Simulation summary

PBEsol predicts that MgCdSeTe in R3m has a me* of 0.12 mₑ.
PBEsol+U predicts that LiCo2GaS4 in I-42m (remark: doubtful) has a me* of 2.03 mₑ.
LDA+SOC predicts that Sn2S2SeTe in P3m1 has an electronic DOS in a window of about ±0.2 eV centered on the Fermi energy of 0.225 states/eV per atom.
HSE06 predicts that Na2CaGeCl6 in R3 (P = 1 GPa) has a calculated Eg of 5.1 eV.
r²SCAN predicts that Sc2Se3 (scandium sesquiselenide) in Immm ([010] axis strained uniaxially by -0.5%) has an E(ε) − E(0) of 0.306 meV/atom and a uniaxial stress σ (positive in tension) of -0.726 GPa.
MS1 gives La2AsSe in P4/mmm a ΔHf of -1.9 eV/atom.
HSE06 predicts that AuPt2Zn in I-4m2 (remark: doubtful: differences from other cells or methods may come from unequal k-meshes, smearings or other settings; without LO-TO splitting) has an ω_max(Γ) of 175 cm^-1.
LDA gives CaZrO3 (calcium zirconium oxide) in R3c (remark: doubtful) a hole effective mass (harmonic mean over directions) of 1.939 mₑ.